A (010)-oriented surface of TaNbMoP3 [Cm, no. 8] (slab thickness = 4.9 Å) was studied in r2SCAN, where its E_vac − E_F equals 4.36 eV.

A (11-20) film of LiZrSe2 (about 11 Å thick, with S for the outermost Se) was studied in PBEsol, where its E_vac − E_F equals 3.94 eV.

A (010)-oriented surface of ordered Ge0.75Si0.25C [Cm, no. 8] (slab thickness = 9.8 Å) was studied in HSE12 (remark: doubtful), where its E_vac − E_F equals 4.81 eV.

A (11-20)-oriented surface of La2YSc [R3m, no. 160] (slab thickness = 3.5 Å) was studied in PBEsol, where its E_vac − E_F equals 2.84 eV.